crystal & space group & method & remark & E$_f$ [eV atom⁻¹] \\
\hline
Rh$_6$Al$_6$Si$_2$Ge & R$\bar{3}$, #148 & PET-MAD-S 1.6 (machine-learned potential) & - & -0.82 \\
CsCNSe & Pnma, #62 & PBEsol & - & -0.34 \\
Ti$_2$CoAl$_3$ & P6$_3$/mmc, #194 & r2SCAN & doubtful: it includes the strain energy of another functional's geometry & -0.48 \\
Sr$_2$MgSb$_2$ & Cmc2$_1$, #36 & PET-MAD-S 1.6 (machine-learned potential) & - & -1.14 \\